DFT results

formula; symmetry; theory; remark; energy of mixing from ZrSeHI and TiSeHI in the R3m structure [meV/atom]
ZrTi2Se3H3I3; Cm; MS-B86bl; doubtful: it includes the strain energy of another functional's geometry; 9.695